LaCp3 adsorbed on bare Cu(111) (coverage 1.14 per nm², intact) was studied in rev-vdW-DF2 (remark: the same calculation in r2SCAN+rVV10 missed its lab check; at best metastable, as a reacted form is lower in r2SCAN+rVV10), where its Ead (negative values indicate attraction to the surface) equals -0.94 eV.
Within a collision-limit estimate on CCSD(T)//PBE0-D3(BJ), the gas-phase reaction [In(NEtMe)]2 → 2 In(NEtMe) (remark: not checked against measurements) is found to have a log10 of the upper limit to the high-pressure-limit rate constant (s⁻¹) at 200 °C of 6.1, a log10 of the upper limit to the high-pressure-limit rate constant (s⁻¹) at 300 °C of 8.4 and a log10 of the upper limit to the high-pressure-limit rate constant (s⁻¹) at 400 °C of 10.1.
Within r²SCAN+rVV10, a shorted capacitor of wurtzite AlN (0001) between Zr-ended ZrB2(0001) electrodes (8 cation planes thick, AlB2-type ZrB2 strained to fit the film, abrupt single-domain model, at the interface that the polarization points away from) (remark: not checked against measurements) is found to have an areal density of contacts between nitrogen in the film and zirconium in the electrode of 36.0 per nm², a shortest N(film)–Zr(electrode) distance of 2.54 Å, a mean separation of film N and electrode Zr atoms in contact across the interface of 2.55 Å, an areal density of contacts between aluminum in the film and zirconium in the electrode of 36.0 per nm², a shortest Al(film)–Zr(electrode) distance of 3.04 Å and a mean separation of film Al and electrode Zr atoms in contact across the interface of 3.04 Å.
gaseous NEt2⁻ (singlet, anion of: diethylaminyl radical) was studied in ωB97X-D3(BJ), where its shortest C–H bond length equals 1.104 Å, its longest C-H bond equals 1.137 Å, its r(C–C) equals 1.531 Å and its r(C–N) equals 1.414 Å.
the vapor-phase elimination of atomic F from ZrF3(NH2) to give ZrF2(NH2) was studied in r²SCAN-D4//ωB97X-D3(BJ) (remark: not checked against measurements), where its energy required to break the bond at T = 0 K equals 6.64 eV.
Within HSE06 at r²SCAN's lattice, the C-H pair (C_{O}–H_{i}) in bixbyite In2O3 (charge -1, C1 symmetry, local vibrational mode: the 3rd highest of 4, an asymmetric In-C-In stretch) (remark: its lab check passed, but had no case like this) is found to have an ω_harm of 699 1/cm.
Within rev-vdW-DF2, the RhCl(PF3)2 adsorbate on the Al/Rh-terminated RhAl(110) facet (remark: this method missed its lab check on binding energies; some starts fell apart, so it may be short-lived) is found to have a harmonic-oscillator adsorption free energy at 10 Pa, 200 °C of -1.69 eV, a harmonic-oscillator adsorption free energy at 10 Pa, 300 °C of -1.42 eV and a harmonic-oscillator adsorption free energy at 10 Pa, 400 °C of -1.14 eV.
an undercoordinated C site (three Si neighbors, one dangling bond) to which H has been added near the boundary between Al2O3 and 4H-SiC(0001) (depth 1.1 Å in the 4H-SiC, Al2O3 on C-face (000-1), interface 2) was studied in HISS (remark: one site in one model; a lower structure may be missing; the same calculation in HSE06 missed its lab check), where its passivation energy E_pass vs. H2 molecules at EF = Ev + Eg/2 of 4H-SiC (exothermic if negative) equals -1.86 eV.